Computed values

Within r2SCAN meta-GGA, MoGeAs in C2/m, No. 12 is found to have a V/N of 16.9 A^3/atom. Within r2SCANh, silver(III) oxide in Fdd2, No. 43 is found to have a computed energy gap of 1.54 eV. The (010) surface of HfTi2Ge in Cmcm was studied in the study of adsorption in HSE06+D4 (starting from r2SCAN's structures), where its adsorption energy ΔE_H calculated with HSE06+D4 equals -0.65 eV. wolframite indium tantalate was studied in PBEsol with ACBN0's U's, where its computed ACBN0 band gap equals 5.55 eV. Within a hydrogen-like model (on r2SCAN's band mass), the Al interstitial (Al_i) in HgCdSeS in R3m, No. 160 (remark: a hydrogen-like estimate) is found to have a donor ionisation energy (E_C − E_D) of 0.00 eV and a distance of the deepest charge transition level from the closer band edge of 0.04 eV. rubidium aluminate in Pbca, No. 61 was studied in the study of doping limits (r2SCAN, against HSE06's band edges), where its n-type doping limit below the conduction band minimum equals 1.26 eV. Within r2SCAN meta-GGA, AgSbS in Pnma, No. 62 is found to have a density of 5.33 g/cm³, a signed distance to the hull of all other phases (positive above) of 39 meV atom⁻¹ and an E_coh per atom of 2.91 eV/atom. The (110) surface of ε-Ti2N in P42/mnm was studied in the study of a molecule's splitting in DFT (r2SCAN, on a path from the gas that only a learned potential relaxed) (remark: on (110)), where its r²SCAN barrier height E_b for dissociative chemisorption of gaseous H2 equals 0 eV. Within r2SCAN meta-GGA, the Zr4MnCu (110) surface in I422, No. 97 is found to have a γ_surf of 1.80 J m⁻². Within r2SCAN meta-GGA, a (11-20)-oriented surface of catamarcaite (Cu6GeWS8) is found to have a CBM depth below vacuum (semi-local functional) of 3.94 eV and a semilocal IP of 5.12 eV. the Ru2O5 (100) surface in C2/c, No. 15 (slab: large) was studied in BEEF-vdW, on RPBE's structures, where its BEEF-vdW sulfur adsorption energy E_ads equals -1.38 eV. Measurements on AlSb (F-43m) find a smallest direct gap of 2.3 eV (zincblende, 0 K, at zone centre). Within G0W0 from r2SCAN, aluminum antimonide (start: r²SCAN) is found to have a G0W0-corrected r2SCAN minimum direct band gap of 2.51 eV and a difference between the direct and fundamental band gaps (G0W0 from r2SCAN) of 0.52 eV. Within r2SCAN meta-GGA, the (11-2) surface of Th2NiRu in P21/m (no spin) is found to have a vacuum work function of 3.34 eV. Within r2SCAN meta-GGA, Ta8Rh in I4/mmm, No. 139 is found to have a compression modulus of 216 GPa. Y2Pt2In in P4/mbm, No. 127 was studied in r2SCAN meta-GGA (remark: with spin-orbit coupling), where its signed distance to the hull of all other phases (positive above) equals 37 meV atom⁻¹. Within r2SCAN meta-GGA, the HfPtGe (013) surface in Pnma, No. 62 is found to have a γ_surf of 1.81 J m⁻².